DFT results

rubidium magnesium trichloride (Pm$\bar{3}$m, No. 221), ε$_{biax}$ = +1% in the (110) plane, all other strains zero / AK13 / calculated VBM–CBM gap: 6.7 eV
PdAuNiSn$_{2}$ (P3m1, No. 156), biaxial ε$_{∥}$ = -0.5%, (10$\bar{1}$0) plane / HSE06 / calculated VBM–CBM gap: 0.0 eV
K$_{2}$NaLiZn$_{2}$Se$_{4}$ (C222, No. 21), constrained to the K$_{2}$NaLiZn$_{2}$Te$_{4}$ lattice / HISS / calculated VBM–CBM gap: 2.4 eV
ZrV$_{2}$S$_{5}$Se (Cm, No. 8) / r2SCAN / calculated VBM–CBM gap: 0.0 eV
Ta3Pd2 (I4/mmm), +2% biaxial strain in the (001) plane, other dimensions held / r2SCAN / calculated VBM–CBM gap: 0.0 eV
Cs2CaThSe4 (P2/m) / HSE06 / calculated VBM–CBM gap: 2.6 eV
MoGeO$_{2}$ (R$\bar{3}$m, No. 166), -3% axial strain in the [11$\bar{2}$0] direction / HSE12s / calculated VBM–CBM gap: 0.0 eV
Al$_{4}$NP$_{3}$ (Amm2, No. 38), biaxial ε$_{∥}$ = +0.75%, (001) plane / HSE06 / calculated VBM–CBM gap: 0.3 eV
CsRbZn2Bi2 (P4mm) / r2SCAN+SOC / calculated VBM–CBM gap: 0.0 eV
delafossite copper aluminum dioxide (R$\bar{3}$m, No. 166) / PBE0 / calculated VBM–CBM gap: 4.3 eV
ZrTiAgIn (P4mm, No. 99), constrained to the ZrTiCuIn lattice / HSE06 / calculated VBM–CBM gap: 0.0 eV
BaSrAl$_{2}$Ga$_{2}$O$_{8}$ (P$\bar{3}$, No. 147) / PBEsol / calculated VBM–CBM gap: 3.6 eV